CH3C(ads) → CH2C(ads) + H(ads) on IrAl(110) with mixed Al/Ir termination; rev-vdW-DF2 (remark: not checked against measurements); reaction energy with each species adsorbed separately 0.03 eV
hexagonal molybdenum monophosphide (P-6m2, hexagonal), freestanding 1.75-nm-thick (0001)-oriented thin film, 11 atomic layers, P-terminated on both sides, T = 300 K, transport along [11-20]; r²SCAN (remark: not checked against measurements); conductance per unit width in the ballistic limit 11.2 G₀/nm; specific ballistic conductance Gb/A 0.496 ×10¹⁵ S/m²; ratio of ballistic conductance per cross-sectional area to that of the bulk 0.827; σ/σ_bulk in the constant relaxation time approximation with τ = τ_bulk 0.524